Compound & Space group & Method & Mass density [g cm⁻³] & Mean nearest-neighbor separation [angstrom] & a [angstrom] & Length of lattice vector c [angstrom] & Co–neighbour distance averaged over the 12 closest atoms [angstrom] & Ru–neighbour distance averaged over the 12 closest atoms [angstrom] \\
\hline
RuCoIr₈ & P4/m & DFT (r2SCAN) & 20.48 & 2.672 & 6.018 & 3.802 & 2.681 & 2.689 \\